In the lab, unstrained RuO2 (P42/mnm) shows a resistivity of 50 μΩ cm. We ran PBEsol on rutile-type RuO2 (+3% biaxial strain in the (110) plane) and found that its electrical resistivity at 300 K is 39 μΩ·cm. We ran PBEsol on trigonal TiTaNb (space group P3m1) and found that its electrical resistivity at 300 K is 50 μΩ·cm. When rhombohedral ZnScSe2 (space group R-3m) is calculated with r2SCAN, the electrical resistivity at 300 K is 59 μΩ·cm. When tetragonal Ni3ZnAl2 (space group P4/mmm) is calculated with r2SCAN, the electrical resistivity at 300 K is 7 μΩ·cm. When Ta4GaGeC2 (space group P-6m2) is calculated with PBEsol, the electrical resistivity at 300 K is 18 μΩ·cm. We ran r2SCAN on hexagonal NiTaP2 (space group P63/mmc) and found that its electrical resistivity at 300 K is 16 μΩ·cm. We ran r2SCAN on tetragonal Sc3Pd2Mg (space group P4/mmm) (on the lattice of Sc3Pd2Zn) and found that its electrical resistivity at 300 K is 21 μΩ·cm. When PtAgCu6 (space group P4/mmm) is calculated with r2SCAN, the electrical resistivity at 300 K is 3 μΩ·cm. We ran r2SCAN on tetragonal MgMoPd6 (space group P4/mmm) and found that its electrical resistivity at 300 K is 32 μΩ·cm. We ran PBEsol on Rh2CuAl2 (space group P3m1) and found that its electrical resistivity at 300 K is 23 μΩ·cm. When tetragonal Mg2TiSn (space group P4/mmm) is calculated with PBEsol, the electrical resistivity at 300 K is 18 μΩ·cm. We ran r2SCAN on trigonal SrZrCu2Zn2 (space group P-3m1) (on the lattice of SrZrPt2Zn2) and found that its electrical resistivity at 300 K is 40 μΩ·cm. When hexagonal TaPdCu (space group P-6m2) (on the lattice of TaNiCu) is calculated with r2SCAN, the electrical resistivity at 300 K is 15 μΩ·cm. We ran PBEsol on tetragonal ZrCu6Al (space group P4/mmm) (on the lattice of ZrNi6Al) and found that its electrical resistivity at 300 K is 36 μΩ·cm. We ran PBEsol on W2Nb2Ge3Si5 (space group P4mm) and found that its electrical resistivity at 300 K is 17 μΩ·cm. We ran PBEsol on trigonal InGeGaTe3 (space group P3m1) and found that its electrical resistivity at 300 K is 41 μΩ·cm.